Calculated properties

We ran r²SCAN+rVV10 on K2Ca3Cl8 in C2/m and found that its mh* (∥ b) is 4.0 m₀, its hole effective mass at 2 degrees from the crystallographic c direction is 14 m₀ and its effective mass of holes at 2° to the bc-plane normal is 41 m₀.